DFT results

r2SCANh predicts that wurtzite ZnSe (space group P6₃mc) has a net magnetization of 0.00 μB per atom.
DFT-PBE gives TiCo₂Zn (space group Fm-3m) an E_form of -0.35 eV per atom.